First-principles data

| Crystal | Symmetry | System | Theory | Lattice thermal conductivity in its best direction at 300 K by the Boltzmann equation in r2SCAN+U [W/(m K)] | Mean lattice thermal conductivity with one isotope of each element at 300 K by the Boltzmann equation in r2SCAN+U [W/(m K)] | Share of the heat-carrying phonons' scattering that is by four-phonon collisions at 300 K by the Boltzmann equation in r2SCAN+U [%] | Free path beyond which half of the heat is carried at 300 K by the Boltzmann equation in r2SCAN+U [nm] |
|---|---|---|---|---|---|---|---|
| MoAlScO$_{6}$ | P321 | temperature: 300 | r2SCAN+U | 4.54 | 4.20 | 6 | 36.8 |